Crystal  Case  Theory  Remark  Result
monoclinic ZrO2(010) between TiN(001) electrodes with 5.5 more O per nm²  added F atom (bonded to 5 Ti at 2.12 to 2.54 Å; 2.4 Å into the electrode from the electrode's outer plane) at interstitial F (2.4 Å into the electrode from the electrode's outer plane) in a stack  r2SCAN meta-GGA  one small model of the interface; includes a wider rearrangement of the stack; atoms move off their sites  ground-state net Bader charge on the fluorine atom -0.86 e
hydroxylated rutile SnO2(110), with 4.7 terminal OH and 4.7 bridging OH per nm²  F atom (in F5W; bonded to W) of the adsorbed product of the step O-H* + WF6 → O-WF5* + HF, coverage 0.78 per nm²  r²SCAN on r²SCAN+rVV10 geometries  the product may have lower forms  net Bader charge of the fluorine atom in the ground state -0.61 e
pristine Ti(0001)  F atom (in C5HF4O2; bonded to C; one of 4 alike) of reacted hexafluoroacetylacetone (enol) (split into C5HF4O2 (on Ti), 2 × F (on Ti) and H (on Ti)), surface coverage 0.84 nm⁻²  r²SCAN on r²SCAN+rVV10 geometries  other products may be lower  net Bader charge of the fluorine atom in the ground state -0.67 e; Bader charge of F with the core hole (hole charge included) 0.03 e; Bader electrons gained by the adsorbate upon core-hole creation (overestimates the charge transfer) 0.49; difference between the highest and lowest initial-state F 1s shifts of like atoms 0.15 eV
corundum (aluminum(III) oxide)  F-Ca pair (FO–CaAl), charge -2, atom: F with 2 Al at 1.79 to 2.02 Å, 1 Ca at 2.18 Å and 4 O at 2.19 to 2.33 Å, part of the defect  r2SCAN meta-GGA  -  net Bader charge on F in the ground state -0.94 e
(2×1)-reconstructed Si(100) surface with one Si–NH<sub>2</sub> and one Si–H per dimer, all Si–NH<sub>2</sub> on the same side of the row  F atom (in F4S, which has no bond to the surface; bonded to S; one of 2 alike) of reacted SF6 (split into F4S (with no bond to the surface) and 2 × F (on Si)), surface coverage 0.85 nm⁻²  r²SCAN on r²SCAN+rVV10 geometries  other products may be lower; less sure, as electrons probably drifted into a level that the hole pulls down  Bader charge of F with the core hole (hole charge included) 0.05 e; Bader electrons gained by the adsorbate upon core-hole creation (overestimates the charge transfer) 0.29
aminated monoclinic HfO2(001), with 3.8 bridging NH2 and 3.8 bridging OH per nm²  F atom (bonded to Si; one of 2 alike) of intact adsorbed SiF4, coverage 0.95 per nm²  r²SCAN on r²SCAN+rVV10 geometries  the surface is metastable, as it has a lower form  net Bader charge of the fluorine atom in the ground state -0.85 e; Bader charge of F with the core hole (hole charge included) -0.02 e; Bader electrons gained by the adsorbate upon core-hole creation (overestimates the charge transfer) 0.12; difference between the highest and lowest initial-state F 1s shifts of like atoms 0.21 eV